First-principles data

HSE predicts that a Vac_Al× center in AlCu2InS2Se2 (space group C2, no. 5) (32-atom cell) (remark: doubtful: the moment doesn't fit the electron count, so bands are partly filled on this k-mesh) has a calculated widest gap near the Fermi level of 1.227 eV, a calculated gap between filled and empty levels of 0.000 eV, a net spin moment of the cell of 2 μB and a largest spin moment on one atom of 0.221 μB.

r2SCAN+SOC gives the (10-10) surface of La3Ir2PtSn3 (space group P-62m) (6.5 Å film) (remark: doubtful: it includes the strain energy of another functional's geometry) a surface energy of 1.12 J/m2.

GGA-PBEsol gives a (100)-oriented surface of CdHg4S2Se3 (space group Imm2, no. 44) (8.5 Å film) a calculated smallest direct gap of 0.677 eV.

HISS predicts that a 2D sheet of AgCuS6 (space group C2/m, no. 12) (1 layer) has a density of states within about 0.2 eV of the Fermi level of 0.265 states/eV per atom.